{"formula": "adsorbed Au atom on free-standing monolayer 2H-WSe₂ under 2% biaxial compressive strain", "xc": "DFT-HSE06", "remark": "such sites, shapes and spins missed their lab check", "height of gold above the surface atomic plane of the 2D layer (charge state 0) [Å]": 2.38, "atomic charge of Au by Bader partitioning, total charge 0 [e]": -0.11, "total spin magnetization for charge state -1 [μ_B]": 0.0, "nearest-neighbor Au–Se distance in charge state -1 [Å]": 2.98, "height of gold above the surface atomic plane of the 2D layer (charge state -1) [Å]": 2.36, "atomic charge of Au by Bader partitioning, total charge -1 [e]": -0.45}